tetragonal Mg₂ZrRh₂ [I4/mmm, no. 139], (001) surface by RPBE => adsorption energy of CO by RPBE -0.47 eV